Calculated properties

When lithium at an interstitial site in monoclinic V₅C₂ in C2/c, No. 15 is calculated with DFT-r2SCAN, the Li binding energy (one added atom) is -3.50 eV, the single-Li insertion potential is -3.50 V, the relaxation volume of one Li interstitial is 8.4 Å^3 and the change in total magnetic moment of the cell on adding one Li atom is 0.00 μB.
We ran DFT-r2SCAN on lithium at an interstitial site in cubic CoFe₇ in Im3̄m, No. 229 and found that its Li binding energy (one added atom) is -4.39 eV, its single-Li insertion potential is -4.39 V, its relaxation volume of one Li interstitial is 13.9 Å^3 and its change in total magnetic moment of the cell on adding one Li atom is 0.32 μB.